DFT results

## amorphous InGaZnO₄, In atom (bonded to 5 O; 2.77 Å from the defect) at interstitial H (charge +1; as a hydroxyl; nearest metals Ga at 2.4 Å, Ga at 2.6 Å, In at 2.7 Å, In at 2.8 Å and In at 2.8 Å)
DFT-r2SCAN results
remark: such values missed their lab check, which had only other elements; a learned potential made the glass
C_Q(¹¹⁵In): 137 MHz
electric field gradient asymmetry parameter: 0.79